Q: What does MACE-MPA-0 (machine-learned potential) give for MgTaO3 (Pm-3m)?
A: The lowest optical phonon frequency at Γ (imaginary shown as negative) is -205.9 1/cm.

Q: What does PET-OMAD-S (machine-learned potential) give for hexagonal tantalum vanadium molybdenum phosphide TaVMoP₃ (No. 174)?
A: The compression modulus is 197 GPa.

Q: What does r2SCAN meta-GGA give for orthorhombic CoB (cobalt monoboride) (No. 62) (at p = 10 GPa)?
A: The melting temperature is 2050 K.
In experiments on CoB (orthorhombic, Pnma) at ambient pressure, the melting point is 1460 °C, or 1733 K.

Q: What does GGA-PBEsol give for tetragonal intermetallic Co₄FePt₃ (No. 139)?
A: The net spin moment is 1.36 μB/atom.